Crystal; System; Functional; Remark; Result
HF(ads) on freestanding ML-WSe2; coverage 0.66 per nm², intact; r2SCAN+rVV10; -; "deformation energy of the surface 0.00 eV; deformation energy of the adsorbate 0.01 eV; interaction energy of the deformed adsorbate and surface -0.17 eV; nonlocal dispersion term of the adsorption energy -0.06 eV; zero-point energy change on adsorption 0.03 eV; highest harmonic wavenumber of the adsorbate 3866 cm-1"
WF6/Si0.5Ge0.5(100) with OH bonded to the dimer Si and H bonded to the dimer Ge, alternating from side to side along the row; coverage 0.82 per nm², intact; ωB97M-V//r2SCAN+rVV10; "not checked against measurements; one random arrangement of the alloy"; adsorption energy (negative if bound) -0.65 eV